DFT results

crystal & theory & remark & Si-F distance in the transition state (breaking bond) [Å] & magnitude of the transition state's imaginary frequency (rigid slab) [cm-1] & net Bader charge on the adsorbate in the transition state [e] & zero-point correction to the forward barrier [eV] \\
\hline
the reaction SiClF3* → SiClF2* + F* on Si-terminated HfSi(210) (axes b < c < a) & rev-vdW-DF2 & DFT didn't follow the whole path & 1.66 & 102 & -0.29 & -0.03 \\